Task: estimate the HSE06 on r2SCAN geometries result for Fd-3m Si with [Mg_Si] = 1.5×10²¹ cm⁻³ (3.12% of lattice sites) (neutral dopants on a regular lattice, r2SCAN cell of the dopant-free crystal, SOC off) (remark: not checked against measurements; unreliable, as the coarse k-mesh may polarize the carriers falsely; its carriers are neither clearly free nor bound).
Answer: magnetic moment per dopant atom 2 μ_B, local magnetic moment of Mg 0.06 μ_B and magnetic moment on the neighbours of Mg 0.45 μ_B

Task: estimate the r²SCAN result for a Zn atom (neighbours O at 1.85, 1.91 and 1.94 Å; nearest metal Zn at 3.28 Å; 2.68 Å from the defect) at an O vacancy (charge +2; the missing O was bonded to 3 In and 1 Zn; nearest metals In at 2.2 Å, In at 2.3 Å, Zn at 2.7 Å, In at 2.7 Å and In at 3.4 Å) in amorphous In-Zn-O with In:Zn = 5:1 (remark: not checked against measurements; a learned potential made the glass; without the cell's charged background, about 0.2 eV higher per unit of positive charge; with the core hole its sign may differ).
Answer: initial-state zinc 1s core-electron binding energy minus its mean value in the film without defects 0.62 eV and change in the atom's initial-state Zn 1s binding energy on introducing the defect 0.61 eV

Q: What does PBEsol on rescaled r2SCAN geometries give for cleavage through a sheet of Ni on Ti sites in the (100) plane of TiN (Fm-3m) (2.79 Ni per nm² or 1 per 4 primitive cells of the plane, neutral cell, cut between atomic planes 2.12 Å apart, with Ti and N outermost on both sides) (remark: not checked against measurements)?
A: The segregation energy per Ni atom from the bulk to the relaxed fracture surface (negative for an embrittler) is -0.34 eV, the relative shift of the relaxed separation work from the pure-crystal value is -5.2 % and the Griffith work of fracture after relaxation (both fracture surfaces together) is 2.82 J m⁻².

Q: What does TASK on r2SCAN geometries give for 4H-SiC (P63mc) with Ti on 1.56% of the C sites (7.6×10²⁰ cm⁻³) (periodic array of neutral dopants, site beside 4 Si (quasi-cubic), at the undoped r2SCAN lattice, site symmetry m, no spin-orbit coupling) (remark: not checked against measurements)?
A: The mean energy of the Ti d level in the conduction band relative to the VBM is 3.20 eV, the lowest energy of the titanium d level in the conduction band, referenced to the top of the valence band is 3.01 eV, the upper edge of the Ti d level in the conduction band relative to the VBM is 3.77 eV, the occupancy of the Ti d level in the conduction band is 0.0 % and the fraction of the conduction-band Ti d level localized on Ti is 49 %.

Q: What does r²SCAN give for Feᵢ in GaAs (gallium(III) arsenide) (spin state with total moment 4 μB for defect charge +2 and 3 μB for defect charge +1, metastable form of the defect at charge +1)?
A: The configuration coordinate displacement ΔQ for the +2/+1 transition is 2.31 amu^½ Å and the max. atomic displacement, +2/+1 is 0.16 Å.

Task: estimate the harmonic transition-state theory on RPBE//rev-vdW-DF2 result for Si₂H₆* + F* → SiH₃SiH₂* + HF* on Mo(321) (10.8 F/nm² precoverage) (supercell area of 1.11 nm²) (remark: an adsorbate has partly split; an adsorbed state may be short-lived; it may split as it lands; the barrier may be far too high, as the path may not begin at the reactant's lowest pose).
Answer: log10 of the forward rate constant in s⁻¹ at 200 °C, per site at unit coverages -1.7, log10 of the forward rate constant in s⁻¹ at 300 °C, per site at unit coverages 1.4 and log10 of the forward rate constant in s⁻¹ at 400 °C, per site at unit coverages 3.5

Task: estimate the HSE06 ΔSCF on r2SCAN geometries result for a nearest-neighbor P(Si)–Hᵢ pair in HfSiO₄ (hafnium orthosilicate) (#141) (charge 0, atom: Hf with 8 O at 2.10 to 2.29 Å, 3.1 Å from the defect) (remark: such values missed their lab check, which had only other elements; the frozen core may make Hf's shifts 10 to 20% too large).
Answer: ΔEB(Hf 4f) relative to the perfect crystal -0.28 eV

Task: estimate the RPBE//r2SCAN+rVV10 result for the removal of one surface atom as SiCl4(g) on non-crystalline Si₂N₂O with surface densities of 1.7 NH₂, 3.4 OH and 3.4 NH per nm², after adsorbing 5.1 HCl per nm² (1.18 nm² supercell) (remark: not checked against measurements; a rebuilt layer, which a real surface needn't reach; an upper bound; one patch of a glass that a learned potential made; the starting surface has a lower form).
Answer: energy cost of removal at the easiest site found, with any ligands abstracted from the surface 6.18 eV

Task: estimate the HSE06 result for interstitial H near the interfaces of the Hf₀.₅Zr₀.₅O₂/SiO₂ stack on Si(001) (3.1 Å into the amorphous Hf0.5Zr0.5O2 from interface 2, the first interface of SiO2 with Hf0.5Zr0.5O2, bonded to 1 O at charge +1, bonded to 2 Hf + 1 Zr at charge -1) (remark: one site in one model).
Answer: net spin moment, q = +1 0.00 μ_B, shortest interatomic distance from the H atom to a bonded neighbour, O, charge state +1 0.975 Å and IAO partial charge on H (charge state +1) 0.37 e

Task: estimate the r2SCAN+rVV10 result for one N2 molecule in amorphous-phase GeSe₂ (most favorable site in one cell, center to nearest glass atom 1.89 Å before insertion, shortest contact after insertion 3.34 Å for N–Se, no thermal motion) (remark: a learned potential made the glass; counted from a lower form of the glass).
Answer: net charge of the molecule from Bader analysis -0.04 e, bond distance within the molecule 1.113 Å, maximum host-atom displacement 1.98 Å and deformation energy of the glass 0.02 eV

Q: What does optB88-vdW on rev-vdW-DF2 geometries give for an ordered monolayer of the alkyne C10H18 (R-C≡CH → RCC* + ½ H2, R = octyl) on Ta(110) (clean surface) (packing density 3.72 molecules/nm², 2 per supercell) (remark: this kind of calculation missed its lab check; such changes were mostly too negative; noisy by about 0.05 eV)?
A: The work function change upon coating is -0.97 eV.

Q: What does r2SCAN+rVV10 give for the band of the O-H stretch of weakly hydrogen-bonded OH bonded to three La (the higher in wavenumber of 2 such; one mode per cell) at the reacting site before the step O-H* + O-HfCl3* → (O)2HfCl2* + HCl (earlier: HfCl4 binds at O-H and loses Cl as HCl) on hydroxylated hexagonal La₂O₃(0001) surface with 10.0 OH/nm² (1.2 nm² surface cell) (remark: one of several forms of this termination)?
A: The d_avg of the bonds involved in the stretching mode is 0.964 Å, the longitudinal Cartesian force constant between the bonded atoms is 48.5 eV/Å² and the H···Cl hydrogen bond distance is 2.48 Å.

Q: What does HISS give for a nearest-neighbor S(C)–Cᵢ pair in 4H-silicon carbide (#186) (at a hexagonal (h) C lattice site, total spin moment 0 μB in the +2 charge state and 1 μB in the +1 charge state) (remark: it has rearranged away from the named sites; the pair isn't bound at some charges; the carrier changes its orbital on the way; such barriers missed their lab check, and real ones can be far lower)?
A: The ΔEb for hole capture, q = +1 (classical, from potential energy curves along the configuration coordinate) is 0.22 eV and the Marcus hole-capture barrier, q = +1 is 0.14 eV.

Task: estimate the RPBE//rev-vdW-DF2 result for the reaction Ru(C6H6)(chd)* → Ru(cyclo[CH2CHCHCHCHCH])(C6H6)* + H* on Ru(10-15) precovered with 5.9 NH per nm² (1.69 nm² cell, chd: 1,3-cyclohexadiene) (remark: the barrier may be far too high, as the path may not begin at the reactant's lowest pose; the layer rearranges into a higher form than its reference, and a lower one may exist; the search may have missed a lower arrangement of the layer; DFT didn't follow the whole path).
Answer: apparent activation barrier, referenced to the gas-phase reactant 1.97 eV

Q: What does r2SCAN ΔSCF on r2SCAN+rVV10 geometries give for a surface O atom (bonded to H and Ta, and to Al of the adsorbate; 1.0 Å below the adsorbate-free surface's top heavy atom) beside the adsorbed product of the step O-AlMe(OiPr)* + H2O → O-Al(OH)(OiPr)* + CH4 (earlier: AlMe2(OiPr) monomer binds at O-H and loses Me as CH4) on amorphous Ta₂O₅ with a surface OH density of 4.7 nm⁻² (adsorption density 0.79 nm⁻²) (remark: its lab check passed, but had no case like this; one small patch, and a learned potential made the glass; the surface is metastable, as it has a lower form; the product may have lower forms)?
A: The binding energy Eb of the oxygen 1s level with respect to the vacuum level of the surface without adsorbates (calibrated to one measured line) is 537.03 eV, the ΔEB(O 1s) relative to the substrate line is 1.80 eV, the ΔBE_initial(O 1s) vs. substrate peak is 0.40 eV and the O 1s core-level shift from the substrate line (final-state part only) is 1.40 eV.

Q: What does PBE0-D3(BJ)/SMD//B3LYP-D4 with no outer waters give for the aqueous conversion of [Cu(C2H2N3)(C2H3N3)(H2O)3]⁺ (square pyramidal, doublet, ligand bound by 2 ring N, protonated at ring N) to [Cu(C2H2N3)(C2H3N3)(H2O)4]⁺ (octahedral, doublet, ligand bound by 2 ring N, protonated at ring N) (balanced by liquid water; ligand, in any protonation state: 1,2,4-triazole) (remark: not checked against measurements)?
A: The change in standard Gibbs free energy at 25 °C is 9.4 kJ/mol.